DFT-PBEsol predicts that CoPt3Ge2Si2 (space group Pm, No. 6) has a near-Fermi-level density of states (DOS, window half-width ≈ 0.4 eV) of 0.297 states/eV per atom.
WC predicts that Au substituting for Ru (next to 4 Co, 4 Nb and 4 Ru) in Nb2Ru3Co3 (space group P-4m2) (16.7% Au) has a near-Fermi-level density of states (DOS, window half-width ≈ 0.4 eV) of 0.989 states/eV per atom.
DFT (LDA) gives a neutral B-site vacancy in AlB2-type MnB2 (24-atom cell) a near-Fermi-level density of states (DOS, window half-width ≈ 0.4 eV) of 0.398 states/eV per atom, a total magnetization of the cell of 0.000 μB and a highest spin moment of any atom of 1.994 μB.
DFT-r2SCAN gives a P dopant on a C site (7-fold site) in orthorhombic Cr3C2 (12.5% P) a near-Fermi-level density of states (DOS, window half-width ≈ 0.4 eV) of 0.740 states/eV per atom.